vdW-DF2 run on hexagonal Co3Ni2Pd(11-20) surface [P-6m2, #187], 7.6-Å-thick slab finished: E_vac − E_F = 4.95 eV
HSE06+D3 run on trigonal Pt2S5Se3Sn2 [P3m1, #156], neutral selenium antisite on the platinum site (next to 6 S), supercell of 36 atoms finished: average outward relaxation of the first-neighbor shell around the defect = 0.128 Å, largest host-atom relaxation distance = 0.141 Å
HISS run on monoclinic Cu2Ni6Pb11Sn [Pm, #6] finished: calculated VBM–CBM gap = 0.00 eV
HSE06 run on monoclinic MnSe4Sn [P2/m, #10], sheet, 1 layer thick finished: maximum local spin moment = 3.749 Bohr magnetons